| compound | symmetry | system | functional | remark | result | expt. |
|---|---|---|---|---|---|---|
| CdHgBe2S4 | P3m1 | +1.5% uniaxial strain along [0001], other dimensions held | DFT (PBEsol) | - | mean nearest-neighbour (NN) spacing 2.246 angstrom; smallest first-neighbour distance of cadmium 2.475 angstrom; distance from cadmium to the furthest atom in its first coordination sphere 2.501 angstrom | - |
| GeCS4 | I-4 | - | r2SCAN meta-GGA | - | electron band mass 0.94 m_e | - |
| Li3N | P6/mmm | +2% biaxial strain in the (0001) plane, other dimensions held | DFT (PBE) | doubtful | lowest zone-center optical phonon frequency (negative if imaginary) 33.73 cm⁻¹; mean electronic dielectric constant ε_∞ 5.907; long-wavelength refractive index n_∞ averaged over polarisation directions 2.430 | unstrained Li3N (P6/mmm): refractive index = 2.12 (at 589 nm) |
| HfMoS4 | - | atomically thin sheet, +0.75% biaxial strain in its plane | revTPSS | - | calculated bandgap energy 0.00 eV | - |
| Zr2TeS2Se | - | sheet, on the lattice of Sn2TeS2Se | HSE06 hybrid DFT | doubtful: the step to a band edge, which was taken from another method's bands, may not hold here | calculated direct gap E_g,dir 0.675 eV | - |
| SnZnSSe | - | atomically thin sheet | DFT (PBEsol) | doubtful | valence band maximum below the vacuum level 4.90 eV | - |
| NbTaC2 | R3m | - | PET-OMAD-S (machine-learned potential) | without LO-TO splitting | highest optical phonon frequency at Γ 655 cm⁻¹ | - |
| rock-salt HgTe | Fm-3m | - | PET-MAD-S 1.6 (machine-learned potential) | - | bulk elastic modulus 52 GPa | HgTe (F-43m): bulk modulus = 45.5 GPa |
| MgSnO2 | P4mm | - | r2SCAN+rVV10 | - | calculated bandgap energy 1.67 eV | - |
| ordered Hg0.5Zn0.5S | P3m1 | -1% biaxial strain in the (10-10) plane | DFT (PBEsol) | - | ΔE vs. the undeformed cell 1.563 meV/atom; half-trace of the in-plane stress tensor (compression negative) -1.037 GPa | - |
| LiLaAg2 | P4/mmm | +1.6% uniaxial strain along [110] | PW91 | - | average volume per atom 23.7 Å³ per atom | - |
| NaMnO2 | P-1 | +1% uniaxial strain along [001] | vdW-DF | - | magnetic moment per atom 0.00 μB/atom | - |